[r²SCAN] VSi2 in P6222, Br trapped at a vacancy of V, Br coordinated by 4 V and 8 Si, one Si displaced from its lattice site onto the V sublattice (remark: not checked against measurements; the lowest interstitial has a host atom off its site, which may take a high barrier to reach; in the undisturbed crystal it would dissolve less, bind to vacancies much more strongly and perhaps move faster): vacancy trapping energy of interstitial bromine neglecting zero-point energy (positive when trapping is favorable) = 3.94 eV, E_bind(Br_i–vacancy) incl. ZPE (attraction positive) = 3.94 eV
[HSE] tetragonal ZrO2, substitutional erbium impurity at the zirconium site (remark: the host's gap may be too narrow; not checked against measurements; 4f levels left out): ε(-1/+1) − Ev = 1.52 eV, Ec − ε(-1/+1) = 4.18 eV
[DD-r²SCAN] sinoite (Si2N2O), complex of a substitutional carbon impurity at the nitrogen site and a substitutional carbon impurity at the nitrogen site, lowest-energy configuration for each charge state (remark: the supercell may bias an open shell's anisotropy; not checked against measurements): lowest eigenvalue of the elastic dipole tensor in charge state 0 (positive for lattice expansion) = 5.5 eV, intermediate principal elastic dipole component, charge 0 (sign convention: positive = expansive) = 7.3 eV, maximum eigenvalue of the elastic dipole tensor Pij for q = 0 (positive = expansive) = 12.7 eV
[r²SCAN] Ge in Fd-3m, Ni on Ge's site at the Lomer edge dislocation, Burgers vector 1/2⟨110⟩, line along ⟨110⟩, glide plane (001), core structure: 5/7 ring, one defect per 16.1 Å of line (remark: the crystal between the cell's cores is strongly sheared): distance between nickel and its closest atom in the bulk, charge 0 = 2.30 Å, Löwdin atomic charge on Ni in the bulk (q = 0) = 0.63 e, Hirshfeld-projected atomic moment of nickel in the bulk for defect charge 0 = 0.79 Bohr magnetons, ΔV_rel (bulk, q = 0) = -7.8 Å^3
[DFT-LDA] antipolar orthorhombic (Pbca) ZrO2 doped with 12.5 cat.% Ce, epitaxial constraint: polar phase (111), biaxial strain -2%, orientation of lowest energy for this phase, 1 SQS, Zr28Ce4O64 (remark: not checked against measurements): pseudocubic lattice parameter, shortest axis = 5.022 Å, middle pseudocubic lattice parameter = 5.062 Å, largest pseudocubic lattice parameter = 5.197 Å
[optB88-vdW//rev-vdW-DF2] MoBr4 adsorbate on Si-terminated Mo3Si(110) bearing 7.4 Br atoms nm⁻², lateral cell area: 1.35 nm² (remark: the same calculation in rev-vdW-DF2 missed its lab check on clean surfaces): adsorption energy E_ads (negative = bound) = -0.61 eV
[r²SCAN] N dangling bond (back-bonded to two Si atoms) with added H near the Si3N4/Si(001) interface, 0.1 Å into the a-Si3N4 from interface 2 (remark: one site in one model; a lower structure may be missing; not checked against measurements): H binding energy (positive if bound) relative to interstitial H 4.3 Å into amorphous Si3N4, Fermi level at the VBM of Si = 1.97 eV, H binding energy (positive if bound) relative to interstitial H 4.3 Å into amorphous Si3N4, Fermi level at mid-gap of Si = 1.97 eV, H passivation (binding) energy vs. interstitial H at 4.3 Å depth in amorphous Si3N4, EC − EF = 0 in Si, positive if bound = 1.85 eV
[LDA on r²SCAN+rVV10 geometries] ferroelectric Pca2_1 Hf0.5Zr0.5O2(001) film sandwiched between Mo(110) electrodes under short-circuit conditions, 8 cation planes thick, ordered alloy, bcc Mo strained to fit the film, abrupt single-domain model, polarization counted from cubic fluorite, with Zn in place of all the outermost cations and 1 O removed for each outermost cation at its top interface, polarized away from the top interface (remark: not checked against measurements): change in the top electron barrier on going from the stoichiometric to the off-stoichiometric interface = 0.80 eV
[optB88-vdW//rev-vdW-DF2] the reaction Rh(hfac)* → Rh* + hfac* on Rh(100), hfac: hexafluoroacetylacetonate (remark: the same calculation in rev-vdW-DF2 missed its lab check; a bond is so stretched that an adsorbate may be little more than its pieces): activation energy from the adsorbed reactant = 0.32 eV
[r²SCAN with semicore states] amorphous InZnO_x (In/Zn = 1/3), O atom (bonded to 4 Zn at 1.89 to 2.02 Å), pristine, quenched model 6 (remark: such values missed their lab check; a learned potential made the glass): ¹⁷O quadrupole coupling constant (C_Q) = -2.62 MHz
[PBE0-D3(BJ)/SMD//B3LYP-D4] oxidative attack of H2O2 on the Si–Si bond of SiH(SiH3)2–SiH3 (a cluster representing silicon) in water, 1 M etchant, +6 explicit H2O, multi-step oxidation (remark: this method missed its lab check): activation free energy at 25 °C (largest rise from the reactants or any earlier minimum) = 107.7 kJ mol⁻¹, per-bond log10 TST rate (rate in s⁻¹) for 1 M etchant at T = 25 °C = -6.1
[DD-PBE0 on HSE06 geometries] α-Al2O3 in R-3c, N on O's site next to Zn on Al's site, charge -1, spin 1/2, about C1 symmetry, nucleus: Al with 5 O at 1.89 to 1.95 Å and 1 N at 1.94 Å, 1.94 Å from the atom with the most spin: e²qQ/h of ²⁷Al = -5.42 MHz, Voronoi atomic spin population ρ = -0.001 electrons
[r²SCAN+rVV10] antipolar Pbca-ZrO2 with 12.5% of the host cations replaced by gadolinium and 3.12% of the oxygen sites left vacant to compensate, epitaxial constraint: polar phase (111), biaxial strain +2%, orientation of lowest energy for this phase, 1 SQS, Zr28Gd4O62: cell volume per cation = 35.37 Å^3, mean in-plane stress (tensile positive) = 5.6 GPa
[LAK with a full core hole on r²SCAN geometries] a-InGaZnO (In:Ga:Zn = 1:1:2), O atom (neighbours Zn at 1.92 Å (which has 4 O), Zn at 2.01 Å (3 O), Zn at 2.07 Å (4 O), Zn at 2.13 Å (4 O); 2.49 Å from the defect) at an O vacancy (charge 0; the missing O was bonded to 1 In and 3 Zn; nearest metals In at 1.6 Å, Zn at 1.8 Å, Zn at 2.3 Å, Zn at 2.4 Å and Ga at 3.6 Å), 1 eV line broadening, absolute energy scale set by the measured peak of ZnO (remark: not checked against measurements; a learned potential made the glass): O K-edge XAS peak cross-section (1st of 2 peaks) = 1.34 Mb, cross section at the 2nd of 2 maxima in the O K-edge NEXAFS = 0.51 Mb
[DD-r²SCAN] monoclinic HfO2, complex of a substitutional nitrogen impurity at the oxygen site and a substitutional nitrogen impurity at the oxygen site, O sites with 3 Hf ligands, mean bond length 2.08 Å, and 3 Hf ligands, mean bond length 2.08 Å, net spin moment 2 μB when the charge is +2 and 1 μB when it is +1 (remark: the spin is unsure): mass-weighted displacement ΔQ between charge states +2 and +1 = 2.65 amu^½ Å, largest atomic displacement between the +2 and +1 charge states = 0.13 Å
[BEEF-vdW on rev-vdW-DF2 geometries] pristine (110) surface of rutile SnO2, ordered monolayer of the amine C12H27N (R-NH2 → RNH2*, R = dodecyl), areal density 3.11 nm⁻², 2-molecule supercell (remark: this kind of calculation missed its lab check; sensitive to the slab's thickness; such changes were mostly too negative): WF shift vs. uncoated substrate (flat-band vacuum-level step) = -2.44 eV